{"compound": "Pt3In2P2", "space_group": "R-3m", "method": "r2SCAN+rVV10", "density [g/cm³]": 11.47, "energy above competing phases [meV/atom]": 250, "cohesive energy [eV/atom]": 4.83, "states at Fermi level [per eV per atom]": 0.22}
{"compound": "(11-20)-oriented BiV2Te3I surface", "space_group": "P3m1", "method": "r2SCAN+D4", "surface energy [J/m2]": 0.69}